Crystal	Space group	Functional	Harmonic heat capacity per volume at 298 K by r2SCAN+U [MJ/(m³·K)]
Li4Ni3FeO8	P-1	r²SCAN+U	3.66
Li2MnO2F	C2/m	derived from harmonic phonons (r²SCAN+U, with PBEsol+U's Born charges)	3.66
Li2CrO3	Fddd	derived from harmonic phonons (r²SCAN+U, with PBEsol+U's Born charges)	3.62
Li3CoF5	P21	derived from harmonic phonons (r²SCAN+U, with PBEsol+U's Born charges)	3.70